Calculated properties

Al2BiO6Ti in R3, on the lattice of TiBiFe2O6 | DFT-PBEsol | magnetic moment 0.10 Bohr magnetons per atom
CuTe in P63/mmc, at 2.5 GPa | optB88-vdW | density of states within about 0.4 eV of the Fermi energy 0.374 states/eV per atom